Crystal; Space group; Case; Method; Remark; Result
rhombohedral CdHfCl6; R3; -; GGA-PBE; doubtful; directionally averaged hole effective mass (harmonic mean) 2.095 m_e
cubic Al4P3N; P-43m; Ge_P defect, 1-in-12 replacement; GGA-PBE; -; substitution energy 2.16 eV